tetragonal CrPO5 (P4/n) / PBEsol (remark: doubtful) / directionally averaged hole effective mass (harmonic mean) 6.161 mₑ
w-BN (P63mc), +0.75% biaxial strain in the (0001) plane / non-SCC DFTB (tight binding) / directionally averaged hole effective mass (harmonic mean) 0.802 mₑ / E(ε) − E(0) 1.620 meV per atom / avg. in-plane stress (+ = tension) 5.328 GPa
tetragonal SrCaTi2O6 (I-42m), [100]–[001] shear strain: +4.5% / PBEsol (remark: doubtful) / directionally averaged hole effective mass (harmonic mean) 2.220 mₑ
YSc4InN6 (C2) / r²SCAN / directionally averaged hole effective mass (harmonic mean) 0.477 mₑ
trigonal InGa3Al2As6 (P3m1), biaxial ε∥ = -0.5%, (11-20) plane / r2SCAN+rVV10 / directionally averaged hole effective mass (harmonic mean) 0.223 mₑ
trigonal Mo2SSe3 (P-3m1), biaxial ε∥ = +0.75%, (0001) plane / PBE+D3(BJ) / directionally averaged hole effective mass (harmonic mean) 0.866 mₑ / E(ε) − E(0) 1.391 meV per atom / avg. in-plane stress (+ = tension) 1.706 GPa
BiSbSeTe2, isolated sheet / PBE / directionally averaged hole effective mass (harmonic mean) 0.321 mₑ
orthorhombic ScPb2TaO6 (Amm2) / TPSS / directionally averaged hole effective mass (harmonic mean) 0.578 mₑ
orthorhombic Pb3ZrTi2O9 (Cmm2), [010]–[100] shear strain: +6.75% / PBE (remark: doubtful) / directionally averaged hole effective mass (harmonic mean) 0.559 mₑ
monoclinic Ga4TeSe2S (Cm) / PBEsol / directionally averaged hole effective mass (harmonic mean) 0.280 mₑ
tetragonal HfSnTe4 (I-4), biaxial ε∥ = +2.4%, (001) plane / optB88-vdW / directionally averaged hole effective mass (harmonic mean) 0.533 mₑ
trigonal Ga4Se3S (P3m1), [11-20]–[0001] shear strain: +2.4% / r2SCAN+D3(BJ) / directionally averaged hole effective mass (harmonic mean) 0.366 mₑ / E(ε) − E(0) 0.389 meV per atom / shearing stress (τ) 0.225 GPa